Within r2SCAN, trigonal Ta₂TiSi₂C₅ (space group P3m1) is found to have an average DOS within approximately ±0.4 eV of the Fermi level of 0.303 states/eV per atom.